DFT results

Q: What does DFT-HSE06 give for Co3PdSi4 [R3]?
A: The density of states N(E) averaged over approximately EF ± 0.2 eV is 0.314 states/eV per atom.

Task: estimate the DFT-PBEsol result for ScHfMo4 [F-43m, No. 216] (under an applied pressure of 5 GPa).
Answer: density of states N(E) averaged over approximately EF ± 0.2 eV 0.715 states/eV per atom

Q: What does PBEsol+SOC give for Co3CuAl2 [P4mm, No. 99]?
A: The density of states N(E) averaged over approximately EF ± 0.2 eV is 0.719 states/eV per atom, the max. atomic spin moment ms is 1.347 μ_B and the magnitude of the largest atomic orbital magnetic moment is 0.048 μ_B.

Task: estimate the DFT-PBEsol result for SrIn4 [I4/mmm, No. 139].
Answer: density of states N(E) averaged over approximately EF ± 0.2 eV 0.274 states/eV per atom, direction-averaged Drude plasma frequency 4.240 eV, ħω_p,ab 4.824 eV, c-axis Drude plasma frequency 2.717 eV, ρ0λ averaged over transport directions 26.98 10⁻¹⁶ Ω m² and product of resistivity and electron mean free path in the ab plane 21.62 10⁻¹⁶ Ω m²

Q: What does DFT-r2SCAN give for TaB4 [P63/mmc, No. 194]?
A: The density of states N(E) averaged over approximately EF ± 0.2 eV is 0.237 states/eV per atom, the G_VRH is 167.0 GPa, the VRH-averaged elastic modulus E is 414.4 GPa, the elastic stiffness constant C11 is 413.4 GPa, the elastic stiffness constant C12 is 179.0 GPa and the elastic stiffness constant C13 is 122.0 GPa.

Q: What does MS2 give for HfTiZn [P4/nmm, No. 129]?
A: The density of states N(E) averaged over approximately EF ± 0.2 eV is 1.203 states/eV per atom.

Q: What does DFT (LDA) give for AlP [I4/m, No. 87] (under an applied pressure of 1 GPa)?
A: The density of states N(E) averaged over approximately EF ± 0.2 eV is 0.339 states/eV per atom.

Task: estimate the optPBE-vdW result for LaGeAl [P63/mmc] (remark: doubtful).
Answer: density of states N(E) averaged over approximately EF ± 0.2 eV 0.317 states/eV per atom

Q: What does DFT-HSE06 give for Cs2ZnF5 [P4/mmm] (-1% biaxial strain in the (001) plane) (remark: doubtful: the average over energy may be far from the value at the Fermi level itself, and can even change the other way)?
A: The density of states N(E) averaged over approximately EF ± 0.2 eV is 0.653 states/eV per atom.

Q: What does BEEF-vdW give for ScAuIn5 [P4/mmm]?
A: The density of states N(E) averaged over approximately EF ± 0.2 eV is 0.536 states/eV per atom.

Task: estimate the WC result for TiNb2N [P4/nmm, No. 129] (with the lattice vectors of HfNb2N).
Answer: density of states N(E) averaged over approximately EF ± 0.2 eV 0.745 states/eV per atom

Q: What does HSE06+D3(BJ) give for TiPt2S2Se4 [P3m1]?
A: The density of states N(E) averaged over approximately EF ± 0.2 eV is 0.155 states/eV per atom, the G_VRH is 39.04 GPa, the VRH-averaged elastic modulus E is 95.82 GPa, the elastic stiffness constant C11 is 179.3 GPa, the elastic stiffness constant C12 is 54.76 GPa and the elastic stiffness constant C13 is 30.89 GPa.